{"formula": "clean GaAs(110)", "case": "reaction Te(C2H5)2(g) → TeC2H5* + C2H5* (dissociative adsorption; TeC2H5 goes to the Ga atom and C2H5 to the As atom) at two bonded surface atoms (bare Ga and bare As), 1.35 nm² cell", "xc": "r²SCAN+rVV10", "TS distance between the Te and Ga atoms that become bonded [Å]": 2.73, "TS distance between the C and As atoms that become bonded [Å]": 2.66, "R(Te-C) in the transition-state geometry, bond broken [Å]": 2.98, "lower bound on the TS imaginary frequency [cm⁻¹]": 272}